{"compound": "beryllium telluride (BeTe)", "space_group": "F4̄3m, no. 216", "system": "(111) lamella of four hexagonal-stacked layers, two-interface total", "method": "r²SCAN", "expansion normal to the fault [Å]": 0.086, "step in an electron's potential energy across the fault (going towards the cation face) [eV]": -0.087}